| crystal | space group | case | theory | remark | substitutional energy [eV] |
|---|---|---|---|---|---|
| stannite Cu2CdSiTe4 | I-42m | Ir substituting for Cd, 1 in 4 | PBEsol | - | 2.0 |
| tetragonal YCuOSe | P4/nmm | copper-site zinc (ZnCu), 1/8 substitution | r2SCAN | - | 1.3 |
| Mg2MnO3 | C2/m | Li substituting for Mg, 1 in 8 | r2SCAN+rVV10 | doubtful: it includes the strain energy of another functional's geometry | 1.3 |
| tetragonal Ti5Te4 | I4/m | titanium-site cerium (CeTi) (12-fold site), 1/15 substitution | HSE06 | doubtful: it includes the strain energy of another functional's geometry | 0.8 |
| SbSeCl | P63mc | Br substituting for Se, 1 in 18 | BEEF-vdW | doubtful | 0.0 |
| La2CoCuC | P4/mmm | Pt substituting for Cu, 1 in 6 | MS0 | doubtful: it includes the strain energy of another functional's geometry | -1.7 |
| monoclinic SrCuZn3 | C2/c | strontium-site barium (BaSr), 1/6 substitution | BEEF-vdW | doubtful: it includes the strain energy of another functional's geometry | 0.1 |
| antifluorite magnesium methanide | - | magnesium-site tin (SnMg), 1/32 substitution | r2SCAN+rVV10 | - | 3.5 |
| hexagonal InAl2C | P63/mmc | indium-site gallium (GaIn), 1/8 substitution | WC | doubtful: it includes the strain energy of another functional's geometry | -0.1 |
| VW | Pm-3m | Zr substituting for V, 1 in 16 | AM05 | doubtful: it includes the strain energy of another functional's geometry | 1.5 |
| orthorhombic Y2Pt4NiGa3 | C222 | platinum-site gold (AuPt) (site 2 of 3), 1/12 substitution | r2SCAN+SOC | doubtful: it includes the strain energy of another functional's geometry | 1.0 |
| melilite-type distrontium magnesium disilicate | - | strontium-site lutetium (LuSr), 1/8 substitution | PBEsol | doubtful | 1.9 |